Simulation summary

We ran r2SCAN+rVV10 on La₄Mn₃Sb₈ (lanthanum manganese antimonide) (I4̄2m) and found that its magnetisation is 0.13 T and its spin polarisation at Fermi level is -33 %. When Sc₂CrGaC (scandium chromium gallium carbide) (P4/mmm) is calculated with r2SCAN, the formation energy is -0.5 eV per atom. We ran r2SCAN+rVV10 on La₆FeAs₂ (lanthanum iron arsenide) (P6̄2m) and found that its largest spin moment within a sphere is 2.62 μB. When Gd₂CCl (R3̄m) is calculated with r2SCAN, the permittivity at 633 nm (ε1) is 5.8 and the permittivity at 633 nm (ε2) is 3.4. We ran r2SCAN+rVV10 on Ba₃MgUS₆ (barium magnesium uranium sulfide) (R3̄c) and found that its electron density of states mass is 8.8 m_e, its effective density of conduction states at 300 K is 6.6e+20 per cm³, its distance to the next conduction band of its spin is 0.00 eV, its distance to the conduction bottom of the other spin is 0.63 eV, its hole mass is 1.5 m_e and its hole density of states mass is 1.5 m_e. When TcOI₂ (Immm) is calculated with r2SCAN+rVV10, the states at Fermi level with spin-orbit coupling is 0.62 per eV per atom. When HfRh₆Ge₃P (P6̄m2) is calculated with r2SCAN, the states at the Fermi level is 0.46 per eV per atom. When intermetallic ZnGa₈Al₆ (P3̄) is calculated with r2SCAN, the interband ε2 (3 eV) is 13 and the interband ε2 (5 eV) is 2.5.